Calculated properties

Crystal & Space group & System & Method & Remark & Oxygen-17 quadrupole coupling constant (QCC) [MHz] & Voronoi spin population of the atom [electrons] \\
\hline
monoclinic HfO2 & P21/c & As on O's site, charge 0, spin 1/2, on the O site with 3 Hf at a mean 2.08 Å, about C1 symmetry, nucleus: O with 3 Hf at 2.06 to 2.14 Å, 3.14 Å from the atom with the most spin & r²SCAN on HSE06 geometries & this charge is never the stable one & -0.70 & 0.032 \\